{"formula": "tetragonal Ba2SO", "sg": "P-4m2", "xc": "RPA@r2SCAN", "remark": "doubtful: it includes the strain energy of another functional's geometry", "ΔE_mix vs. F-43m BaO and F-43m BaS [meV per atom]": 48.66}